HSE06 on r²SCAN geometries run on amorphous In-Zn oxide (In:Zn = 1:2), O atom (bonded to 3 In and 1 Zn; 3.23 Å from the defect) at interstitial H (charge +1; as a hydroxyl; nearest metals Zn at 2.4 Å, Zn at 2.5 Å, Zn at 2.6 Å, Zn at 2.7 Å and In at 2.7 Å) (remark: such values missed their lab check; a learned potential made the glass; the sign means little, as η is near 1) finished: quadrupole coupling C_Q of ¹⁷O = -1.64 MHz
HSE06 on r²SCAN geometries run on amorphous indium gallium zinc oxide with an atomic ratio of In:Ga:Zn = 1:3:2, O atom (bonded to 3 Ga; 2.83 Å from the defect) at an O vacancy holding one H (charge +1; as H on metal; the missing O was bonded to 3 Ga; nearest metals Ga at 1.8 Å, Ga at 1.8 Å, Ga at 3.3 Å, Ga at 3.4 Å and Ga at 3.4 Å) (remark: such values missed their lab check; a learned potential made the glass) finished: quadrupole coupling C_Q of ¹⁷O = 6.75 MHz
r2SCAN run on amorphous indium gallium zinc oxide with an atomic ratio of In:Ga:Zn = 3:2:1, O atom (bonded to 1 In, 1 Ga and 1 Zn; 3.06 Å from the defect) at an O vacancy (charge +2; the missing O was bonded to 1 In, 1 Ga and 1 Zn; nearest metals In at 2.2 Å, Ga at 2.5 Å, Zn at 2.7 Å, Zn at 2.7 Å and In at 3.5 Å) (remark: such values missed their lab check; a learned potential made the glass) finished: quadrupole coupling C_Q of ¹⁷O = 5.73 MHz, field-gradient asymmetry η = 0.49
LAK on r²SCAN geometries run on amorphous In-Zn oxide (In:Zn = 5:1), O atom (bonded to 4 In and 1 Zn; 3.06 Å from the defect) at interstitial H (charge +1; as a hydroxyl; nearest metals Zn at 2.4 Å, In at 2.6 Å, Zn at 2.7 Å, In at 2.7 Å and In at 2.8 Å) (remark: such values missed their lab check; a learned potential made the glass) finished: quadrupole coupling C_Q of ¹⁷O = -1.89 MHz
r2SCAN run on amorphous gallium zinc oxide with an atomic Ga:Zn ratio of 1:5, O atom (bonded to 4 Zn; 2.77 Å from the defect) at an O vacancy holding one H (charge +1; as H on metal; the missing O was bonded to 4 Zn; nearest metals Zn at 1.9 Å, Zn at 2.0 Å, Zn at 2.0 Å, Zn at 2.4 Å and Zn at 3.1 Å) (remark: such values missed their lab check; a learned potential made the glass) finished: quadrupole coupling C_Q of ¹⁷O = -2.67 MHz, field-gradient asymmetry η = 0.61
LAK on r²SCAN geometries run on amorphous In-Zn oxide (In:Zn = 1:3), O atom (bonded to 5 Zn; to 4 Zn without the defect; 3.86 Å from the defect) at an O vacancy (charge +2; the missing O was bonded to 1 In and 3 Zn; nearest metals Zn at 2.1 Å, Zn at 2.1 Å, In at 2.5 Å, Zn at 2.8 Å and In at 3.3 Å) (remark: such values missed their lab check; a learned potential made the glass) finished: quadrupole coupling C_Q of ¹⁷O = 2.35 MHz
r²SCAN with semicore states run on amorphous indium zinc oxide with an atomic In:Zn ratio of 1:1, O atom (bonded to 3 In and 1 Zn at 1.95 to 2.18 Å), melt-quench model no. 7, without defects (remark: such values missed their lab check; a learned potential made the glass; the sign means little, as η is near 1) finished: quadrupole coupling C_Q of ¹⁷O = -1.59 MHz
LAK on r²SCAN geometries run on amorphous indium gallium zinc oxide with an atomic ratio of In:Ga:Zn = 1:1:2, O atom (bonded to 1 Ga and 2 Zn; 3.73 Å from the defect) at interstitial H (charge +1; as a hydroxyl; nearest metals Ga at 2.4 Å, Zn at 2.5 Å, Ga at 2.7 Å, Zn at 2.8 Å and In at 2.9 Å) (remark: such values missed their lab check; a learned potential made the glass) finished: quadrupole coupling C_Q of ¹⁷O = 4.32 MHz